We ran PBEsol on HSE06 geometries on Pt incorporated on the Ga sublattice in gallium nitride (GaN) (charge -1, spin 1, about C3v symmetry, nucleus: N with 3 Ga at 1.90 to 1.91 Å and 1 Pt at 2.18 Å, 2.18 Å from the atom with the most spin, mean of 3 alike) and found that its ¹⁴N isotropic hyperfine coupling constant is 13.5 MHz, its axial part b of the ¹⁴N hyperfine interaction (A∥ = a_iso + 2b) is 4.24 MHz, its CQ(¹⁴N) is 0.72 MHz and its site spin magnetisation (Voronoi-cell integration) is 0.199 electrons.